compound; theory; shortest adsorbate-surface W-W bond length [Å]; shortest C-W distance (adsorbate C, surface W) [Å]; shortest H-W distance (adsorbate H, surface W) [Å]; d_W–C of the adsorbed species [Å]; length of the longest C-H bond within the adsorbed species [Å]
W(CH2) adsorbed on the W(110) surface; rev-vdW-DF2; 2.46; 2.23; 2.04; 2.31; 1.17